* AuGaSe2 [No. 84], -1% (110) biaxial strain: DFT-HSE06 (remark: without LO-TO splitting) highest optical phonon frequency at Γ 292 cm^-1
* InScB2Sb4 [No. 121]: MACE-MPA-0 (machine-learned potential) (remark: doubtful: it relaxed to a cell whose proportions differ from the given one's by over 8%; without LO-TO splitting) highest optical phonon frequency at Γ 437 cm^-1